Calculated properties

Crystal  Symmetry  System  Functional  Remark  Result
Pt5Rh4  -  thin (110)-oriented layer, ~12 Å thick ({100} of the parent cubic lattice), outermost Pt replaced by Ni  DFT-HSE06  -  average DOS within approximately ±0.2 eV of the Fermi level 0.437 states/eV per atom; spin polarization P close to the Fermi level -37.66 %; largest local magnetic moment (spin contribution) 1.415 μB
MgSc2Mn  P4/mmm  (110) surface, 6.7 Å film  DFT-HSE06  -  average DOS within approximately ±0.2 eV of the Fermi level 0.516 states/eV per atom; spin polarization P close to the Fermi level -5.02 %; largest local magnetic moment (spin contribution) 3.815 μB
Ga2Ti  I41/amd  (001) surface, 12.1-Å-thick slab  DFT-HSE06  -  average DOS within approximately ±0.2 eV of the Fermi level 0.290 states/eV per atom
Nb2Zr3N5  C2/m  -  vdW-DF-C09  -  average DOS within approximately ±0.2 eV of the Fermi level 0.320 states/eV per atom
ZnPtHf  Cmcm  (100) surface, 4.3-Å-thick slab  DFT-r2SCAN  doubtful  average DOS within approximately ±0.2 eV of the Fermi level 0.623 states/eV per atom
Ta3WSe8  Cm  sheet, 2 layers  rVV10  -  average DOS within approximately ±0.2 eV of the Fermi level 0.513 states/eV per atom
dibarium nitride  R-3m  (10-11) surface, 10.1-Å-thick slab  DFT-HSE06  -  average DOS within approximately ±0.2 eV of the Fermi level 0.331 states/eV per atom
Cr2NiB2  Immm  -  DFT-HSE06  -  average DOS within approximately ±0.2 eV of the Fermi level 0.311 states/eV per atom
tricopper silicide  P63/mmc  -  PBEsol+D3(BJ)-ATM  -  average DOS within approximately ±0.2 eV of the Fermi level 0.262 states/eV per atom
SnNiAuIn  C2/m  -  DFT-r2SCAN  -  average DOS within approximately ±0.2 eV of the Fermi level 0.457 states/eV per atom
ordered La2Br2.5Cl0.5  C2/m  (010) surface, 6.0-Å-thick slab  WC  -  average DOS within approximately ±0.2 eV of the Fermi level 0.745 states/eV per atom
NbTa2Sc3C6  -  thin (010)-oriented layer, ~14 Å slab cut parallel to {11-20} of the hexagonal parent structure, with Y occupying the outermost Sc sites  HISS  -  average DOS within approximately ±0.2 eV of the Fermi level 0.121 states/eV per atom
Ga2Co2Sr  P4/nmm  -  optB88-vdW  -  average DOS within approximately ±0.2 eV of the Fermi level 0.633 states/eV per atom
Mo8WNb2  C2/m  (001) surface, 6.8-Å-thick slab  r2SCAN+rVV10  -  average DOS within approximately ±0.2 eV of the Fermi level 1.033 states/eV per atom
CuPt5Mg4  P4/mmm  -  DFT-HSE06  -  average DOS within approximately ±0.2 eV of the Fermi level 0.197 states/eV per atom
FeCd4OSe4  I-4  -  DFT-PBEsol  -  average DOS within approximately ±0.2 eV of the Fermi level 0.451 states/eV per atom; spin polarization P close to the Fermi level -98.29 %; Hill-averaged shear modulus GH 15.41 GPa; E_VRH 42.67 GPa; c11 77.43 GPa; c12 49.89 GPa